Simulation summary

Hf2SnS3Te3 (P3m1)
functional: LDA
remark: doubtful: it includes the strain energy of another functional's geometry
E_f: -0.85 eV/atom

trigonal HfMoC (P31m, #157)
functional: PET-OMat-S (machine-learned potential)
K_0: 224 GPa

trigonal AlB₅N₆ (P3m1, #156)
functional: GGA-PBEsol
min. optical phonon freq. at Γ (imag. as negative): 154.0 cm^-1
orientation-averaged phonon thermal conductivity at room temperature: 227.5 W/(m·K)
κ_L perpendicular to c at room temperature: 295.6 W/(m·K)
isotopically pure lattice thermal conductivity κ_pure at room temperature, averaged over x, y and z: 282.5 W/(m·K)

ScHfSnN (P-6m2)
functional: HSE
density of electronic states g(E) within roughly 0.2 eV on either side of the Fermi level: 0.289 states/eV per atom

tetragonal CdGa₂PbAs₄ (I4̄2m, #121)
functional: LDA
remark: without LO-TO splitting
highest phonon wavenumber at q = 0 (without LO–TO splitting): 245 cm^-1

tetragonal BaAu₂BP (I4mm, #107)
functional: GGA-PBEsol
E_f: -0.27 eV/atom

tetragonal TaGeSb (P4/nmm, #129)
functional: PET-OMat-S (machine-learned potential)
K_0: 127 GPa

monoclinic TaP₂ (C2/m, #12)
functional: r²SCAN
average of the 8 shortest interatomic distances from the Ta site: 2.597 Å